Q: What does r²SCAN give for Sc2WC2 (space group C2/c, No. 15)?
A: The real part of the dielectric function at 633 nm is 0.29 and the imaginary part of the dielectric function at 633 nm is 11.

Q: What does r²SCAN give for SrPdAu2Ge (space group Imm2)?
A: The formation energy from the elements is -0.59 eV per atom.

Task: estimate the r2SCAN+U result for MnV(PO4)2 (space group P1, No. 1).
Answer: elastic modulus c45 -0.3 GPa, elastic modulus c46 10.1 GPa and elastic modulus c56 2.3 GPa

Task: estimate the r²SCAN result for orthorhombic iridium monosilicide.
Answer: average Bader volume of Ir 19.3 Å³ and average Bader volume of Si 9.0 Å³

Task: estimate the r²SCAN result for V15Au (space group Pmmm, No. 47).
Answer: average Bader volume of V 13.1 Å³ and average Bader volume of Au 22.1 Å³

Task: estimate the r²SCAN result for La2IrAuC (space group P4/mmm, No. 123).
Answer: average Bader volume of La 21.6 Å³, average Bader volume of Ir 25.4 Å³, average Bader volume of Au 31.2 Å³ and average Bader volume of C 11.8 Å³

Task: estimate the r²SCAN result for Mg4PdZn (space group I422).
Answer: bare conduction-electron plasma energy Ep 6.46 eV, lowest unscreened intraband plasma energy over electric-field directions 6.06 eV, energy of the lowest plasmon mode 10.92 eV, −ε1/ε2 at 633 nm 1.8, absorptance averaged over the solar spectrum in the opaque limit 19 % and VLT (10 nm film) 28 %

Q: What does r²SCAN give for ScTi (space group Pmmn, No. 59)?
A: The average Bader volume of Sc is 18.4 Å³ and the average Bader volume of Ti is 23.4 Å³.

Task: estimate the r²SCAN result for LaN (space group Pmmn).
Answer: mean Bader charge on lanthanum atoms 1.81 e and mean Bader charge on nitrogen atoms -1.81 e

Q: What does r²SCAN give for Zr5CoZn4 (space group P4/mmm, No. 123)?
A: The plasma energy is 2.35 eV, the rms Fermi velocity ⟨v_F²⟩^(1/2) is 2.90 ×10⁵ m/s, the figure of merit ρ0λ is 27.6 ×10⁻¹⁶ Ω m², the smallest principal plasma frequency is 1.77 eV, the largest principal value of ωp is 2.60 eV and the ρ × λ (best axis) is 22.9 ×10⁻¹⁶ Ω m².

Q: What does r²SCAN give for BaPd4As2 (space group Cmmm, No. 65)?
A: The N(EF) is 0.52 per eV per atom.

Q: What does r2SCAN+rVV10 give for the 119Sn Mössbauer resonance in NiSnBi (space group R-3m, No. 166)?
A: The chemical isomer shift of tin relative to SnO2 or CaSnO3 is 1.79 mm/s, the tin quadrupole splitting Δ is -0.56 mm/s, the EFG Vzz (Sn) is 6.81 ×10²¹ V/m² and the asymmetry parameter of the electric field gradient at Sn is 0.00.

Q: What does r2SCAN+rVV10 give for SnPo (space group R3m, No. 160)?
A: The atomic volume is 34.3 Å³/atom.

Q: What does r2SCAN+rVV10 give for CsK4CuSb2 (space group R-3m)?
A: The formation energy from the elements is -0.50 eV per atom.

Task: estimate the r²SCAN result for Ta3VRu (space group C2/m, No. 12).
Answer: density of states at the Fermi energy including spin-orbit interaction 0.59 per eV per atom and E_coh (SOC) 6.89 eV per atom

Q: What does r²SCAN give for CoPdSe3 (space group P-1, No. 2)?
A: The closest Co–Se contact distance is 2.30 Å and the closest Pd–Se contact distance is 2.49 Å.